DFT-r2SCAN gives Y2PtTe(11-20) (R3m, #160) (6.2 Å film) a surface energy of 1.06 J/m².
BLYP gives Ti2Co(100) (I4/mmm, #139) (11.8 Å film) (remark: doubtful: it includes the strain energy of another functional's geometry) a surface energy of 2.06 J/m².
DFT-r2SCAN gives the (10-10) surface of Au3Cu2Zn3 (P-62m) (6.0 Å film) a surface energy of 1.09 J/m².
DFT-HSE06 gives the (110) surface of Ta3VW4 (P4/mmm) (9.0 Å film) (remark: doubtful: it includes the strain energy of another functional's geometry) a surface energy of 3.16 J/m².
PET-OMat-S (machine-learned potential) gives VSn2(0001) (P6422, #181) (12.1 Å film) a surface energy of 0.69 J/m².
r2SCAN+rVV10 predicts that VCr5(010) (Cmmm, #65) (12.0 Å film) has a surface energy of 3.88 J/m².
SOGGA predicts that CaCuSn(100) (P4/nmm, #129) (11.1 Å film) (remark: doubtful: it includes the strain energy of another functional's geometry) has a surface energy of 0.94 J/m².
DFT-r2SCAN predicts that SrTe(10-10) (P63/mmc, #194) (4.0 Å film) has a surface energy of 0.44 J/m².
DFT-PBEsol predicts that TiNbAlN(11-20) (P-6m2, #187) (6.0 Å film) has a surface energy of 2.43 J/m².
DFT-r2SCAN predicts that Sc2O(101) (I41/amd, #141) (11.9 Å film) has a surface energy of 1.70 J/m².
HSEsol gives Sc5AuAl4(110) (P4/mmm, #123) (9.5 Å film) (remark: doubtful: it includes the strain energy of another functional's geometry) a surface energy of 1.44 J/m².
vdW-DF-C09 gives LiTaIrAl(110) (F-43m, #216) (19.4 Å film) (remark: doubtful: it includes the strain energy of another functional's geometry) a surface energy of 2.76 J/m².